First-principles data

Formula & Symmetry & Case & Functional & Remark & Result \\
\hline
Al0.75Mo0.25P & F-43m & random alloy & r2SCAN & - & mean abs. μ_spin in Mo spheres 0.75 μB \\
Sr3Ti2VO9 (strontium titanium vanadium oxide) & C2/m & (110) surface, outermost layer half a plane of O, subsurface SrVO, from the bulk band edges & r2SCAN+U & - & ionization energy 5.2 eV \\
As2Te2.667Se0.333 & C2/m & random alloy & r2SCAN+rVV10 & - & mixing enthalpy 3.1 meV atom⁻¹; ΔH_mix/[x(1 − x)] 0.052 eV per shared site; density ρ 5.95 g/cm³; V/V_Vegard − 1 0.4 % \\
C28H26Mn2N4O10(011) & P-1 & outermost layer H (out of CH), subsurface 2 H (out of C3H3O), 2 H, half a plane of C, C3HO (out of C3H3O), H, C (out of CH) and CHNO & r2SCAN+rVV10 & - & specific surface energy 0.2 J/m^2 \\
CaIrO4 (calcium iridium oxide) & P21 & neutral Ca vacancy, Ca-rich limit & r2SCAN & - & formation energy without structural relaxation 9.18 eV; net moment change 0.1 μB \\
Sr3Nb2O8 (strontium niobium oxide) & R-3m & (01-12) surface, outermost layer O, subsurface SrO & r2SCAN & - & specific surface energy 0.8 J/m^2 \\
MoS2 & P63/mmc & Nb on Mo's site & DD-RSH-CAM & The perfect crystal gains by a distortion that a defect or a carrier set off in another calculation, so it is probably unstable at 0 K, and these numbers are for the undistorted form & (0/-1) defect level above the top of the valence band 0.51 eV; (0/-1) defect level below the bottom of the conduction band 1.32 eV \\
holmium nickel borocarbide(101) & I4/mmm & outermost layer Ni, subsurface B & r2SCAN & - & vacuum work function 4.8 eV \\
SmCo2In intermetallic & Pmma & (100) surface, outermost layer half a plane of Co, subsurface SmCoIn & r2SCAN & - & vacuum work function 3.8 eV \\
L10 NiCo(100) & - & outermost layer Co, subsurface Ni and, on the other side, outermost layer Ni, subsurface Co & r2SCAN & - & average surface formation energy 2.60 J/m^2; azimuthally averaged mean surface stress (tensile > 0) 1.5 N/m \\
BaNi2S4 (barium nickel sulfide) & P21/m & (010) surface, outermost layer half a plane of NiS2, subsurface BaNiS2, from the bulk band edges & HSE06 & - & ionization energy 6.0 eV \\
C10Cl8 & P21/c & interstitial H & r2SCAN+rVV10 with HSE06 band edges & - & (+1/0) defect level above the top of the valence band 0.24 eV; (+1/0) defect level below the bottom of the conduction band 2.67 eV; (0/-1) defect level above the top of the valence band 1.53 eV; (0/-1) defect level below the bottom of the conduction band 1.39 eV \\
C8H7NdO9(011) & P-1 & outermost layer H, subsurface half a plane of H and O & r2SCAN+rVV10 & 4f levels left out & half the trace of the surface stress tensor (tensile positive) 0.1 N/m \\
PtP2S6 & C2 & S-site F, 4c (0.24, -0.0, 0.76) & r2SCAN+rVV10 with HSE06 band edges & - & luminescence band width at 300 K for capture of an electron by the defect with charge +1 0.24 eV \\
Fe2Cu2Ge4O13(010) & P21/m & outermost layer half a plane of Cu, subsurface Fe, 4 O, Ge4O5, 4 O, Fe, 2 Cu and Fe, from the bulk band edges & r2SCAN+U & - & ionization energy 7.4 eV \\
yttrium orthotantalate(11-1) & P21/c & outermost layer O, subsurface O and O & r2SCAN & - & half the trace of the surface stress tensor (tensile positive) 1.3 N/m \\